Compound; Space group; Case; Functional; Remark; Result
Zn2Cd2Se3Te; P3m1; -; HSE; -; "calculated widest gap near the Fermi level 1.555 eV; calculated gap between filled and empty levels 1.555 eV"
Mo3S4Se2; -; 2D slab; r²SCAN+D3(BJ)-ATM; doubtful; ionization energy 6.20 eV
W3MoSe3Te5; Pm; -; optB88-vdW; -; density of states within about 0.4 eV of the Fermi level 0.292 states/eV per atom
WSeTe; P-3m1; 2D slab, 3-layer stack; HSE06@PBE; doubtful; ionization energy 4.34 eV